First-principles data

VGeS4 [I41md] / DFT-r2SCAN (remark: doubtful: the cell and its end members may not have kept one structure) / ΔH_mix relative to VS2 (P42/mnm) and GeS2 (P42/mnm) -12.24 meV atom⁻¹
V3GeS8 [Immm] / r2SCAN+D3(BJ) (remark: doubtful: the cell and its end members may not have kept one structure) / ΔH_mix relative to VS2 (P42/mnm) and GeS2 (P42/mnm) -42.29 meV atom⁻¹